{"formula": "tetragonal CuAl3N2S2", "sg": "P-4m2", "xc": "mTASK", "remark": "doubtful", "hole eff. mass (directional harmonic avg.) [m0]": 1.704}
{"formula": "orthorhombic CaLaNiCu", "sg": "Amm2", "case": "-3% uniaxial strain along [001]", "xc": "HSEsol", "DOS near E_F (about ±0.2 eV) [states/eV per atom]": 0.567, "average Fermi velocity [10⁵ m/s]": 4.200, "elastic strain energy [meV/atom]": 2.023, "axial stress under uniaxial loading (tensile positive) [GPa]": -1.087}